{"formula": "amorphous Si3N4 with 4.3 NH2 and 4.3 NH per nm²", "case": "reaction CH3O3S* + H2O → MeSO3H + OH* at a full inhibitor layer of methanesulfonic acid (bound by MeSO3H + NH2* → CH3SO3* + NH3; 3.4 per nm²), 1.16 nm² cell, gas at 10 Pa", "xc": "transition-state theory on rev-vdW-DF2//r2SCAN+rVV10", "remark": "r2SCAN+rVV10 missed its lab check on layers' densities and losses; its edge-sharing tetrahedra may be unusually reactive; one patch of a glass that a learned potential made; the slab has a lower form", "Arrhenius activation energy at 250 °C, relative to the adsorbed state [eV]": 1.65, "lg(k/s⁻¹) for the reaction starting from the adsorbed state, 250 °C": -4.2, "log10(k_−1/s⁻¹) for the reverse step at 250 °C": -3.1, "k_B T² d ln k_des/dT for the gaseous product at 250 °C [eV]": 1.04, "lg(k_des/s⁻¹) for gaseous product desorption, T = 250 °C": 8.1, "log10 of the reaction probability at 250 °C": -15.5}
{"formula": "a-HfO2 with a surface OH coverage of 6.7 per nm²", "case": "reaction [C5H13O2Si]* + Hf(NEtMe)4 → NEtMe* + [C5H13O2Si]Hf(NEtMe)3* (Hf(NEtMe)4 = tetrakis(ethylmethylamido)hafnium) at a full inhibitor layer of trimethoxy(propyl)silane (bound by Si(nPr)(OMe)3 + H* → SiC5H13O2* + CH4O; 2.5 per nm²), 1.19 nm² cell, gas at 10 Pa", "xc": "transition-state theory on r2SCAN+rVV10", "remark": "not checked against measurements; from a constrained structure, not a true saddle; one patch of a glass that a learned potential made; with estimated vibrations", "Arrhenius activation energy at 250 °C, relative to the adsorbed state [eV]": 2.37, "log10 of the frequency factor for reaction of the adsorbed molecule in s⁻¹ at 250 °C": 9.4, "lg(k/s⁻¹) for the reaction starting from the adsorbed state, 250 °C": -13.5, "log10 of the reaction probability at 250 °C": -27.8}
{"formula": "amorphous Al2O3 with 7.2 OH per nm²", "case": "reaction O-H* + MoO2Cl2 → O-MoO2Cl* + HCl at a full inhibitor layer of isopropanol (bound by iPrOH + OH* → C3H7O* + H2O; 3.6 per nm²), 1.11 nm² cell, gas at 10 Pa", "xc": "transition-state theory on r2SCAN+rVV10", "remark": "not checked against measurements; one patch of a glass that a learned potential made; the slab has a lower form; with estimated vibrations", "Arrhenius activation energy at 400 °C, relative to the adsorbed state [eV]": 0.55, "log10 of the frequency factor for reaction of the adsorbed molecule in s⁻¹ at 400 °C": 13.2, "lg(k/s⁻¹) for the reaction starting from the adsorbed state, 400 °C": 9.1, "log10(k_−1/s⁻¹) for the reverse step at 400 °C": 12.0, "log10 of the reaction probability at 400 °C": -5.2}
{"formula": "bare Ru(0001)", "case": "reaction HfCp(NMe2)3 → C11H22HfN3* + H* (by C-H scission; HfCp(NMe2)3 = (cyclopentadienyl)tris(dimethylamido)hafnium) at a full inhibitor layer of 3-hexyne (bound by hexyne → C6H9* + ½ H2; 3.2 per nm²), less one molecule per cell,, 1.57 nm² cell, gas at 10 Pa", "xc": "transition-state theory on rev-vdW-DF2//r2SCAN+rVV10", "remark": "not checked against measurements; with estimated vibrations", "Arrhenius activation energy at 250 °C, relative to the adsorbed state [eV]": 0.93, "lg(k/s⁻¹) for the reaction starting from the adsorbed state, 250 °C": -0.6, "log10(k_−1/s⁻¹) for the reverse step at 250 °C": 9.0, "log10 of the reaction probability at 250 °C": -14.5}
{"formula": "bare W(110)", "case": "reaction HfCl4 → HfCl3* + Cl* at a full inhibitor layer of acetic acid (bound by AcOH → C2H3O2* + ½ H2; 7.4 per nm²), 1.48 nm² cell, gas at 10 Pa", "xc": "transition-state theory on optB88-vdW//r2SCAN+rVV10", "remark": "not checked against measurements; from a constrained structure, not a true saddle; the inhibitors move aside, over an unknown barrier; the top may be a constrained point on the way into the layer; with estimated vibrations", "Arrhenius activation energy at 250 °C, relative to the adsorbed state [eV]": 1.85, "lg(k/s⁻¹) for the reaction starting from the adsorbed state, 250 °C": -4.7, "log10(k_−1/s⁻¹) for the reverse step at 250 °C": 8.3, "log10 of the one-way (forward) rate per site in s⁻¹ at 250 °C, with no reverse reaction": -9.9}
{"formula": "a-SiO2 with a surface OH coverage of 4.1 per nm²", "case": "reaction O-H* + Ru(acac)2(CO)2 → O-Ru(acac)(CO)2* + Hacac (Ru(acac)2(CO)2 = bis(acetylacetonato)dicarbonylruthenium) at a full inhibitor layer of bis(dimethylamino)dimethylsilane (bound by SiMe2(NMe2)2 + H* → SiC4H12N* + C2H7N; 2.1 per nm²), less one molecule per cell,, 1.45 nm² cell, gas at 10 Pa", "xc": "transition-state theory on optB88-vdW//r2SCAN+rVV10", "remark": "not checked against measurements; one patch of a glass that a learned potential made; the reference layer relaxed to a lower form; the slab has a lower form; with estimated vibrations", "Arrhenius activation energy at 250 °C, relative to the adsorbed state [eV]": 1.83, "lg(k/s⁻¹) for the reaction starting from the adsorbed state, 250 °C": -6.0, "log10(k_−1/s⁻¹) for the reverse step at 250 °C": 7.2, "k_B T² d ln k_des/dT for the gaseous product at 250 °C [eV]": 0.99, "lg(k_des/s⁻¹) for gaseous product desorption, T = 250 °C": 9.4, "log10 of the reaction probability at 250 °C": -11.0}
{"formula": "bare TiN(100)", "case": "reaction HfCl4 → HfCl3* + Cl* at a full inhibitor layer of butanal (bound by butanal → C4H7O* + ½ H2; 5.6 per nm²), 1.78 nm² cell, gas at 10 Pa", "xc": "transition-state theory on rev-vdW-DF2//r2SCAN+rVV10", "remark": "not checked against measurements; an unconfirmed saddle; its electronic state is in doubt; other bonds change too; with estimated vibrations", "Arrhenius activation energy at 250 °C, relative to the adsorbed state [eV]": 0.19, "lg(k/s⁻¹) for the reaction starting from the adsorbed state, 250 °C": 9.8, "log10 of the one-way (forward) rate per site in s⁻¹ at 250 °C, with no reverse reaction": -0.2}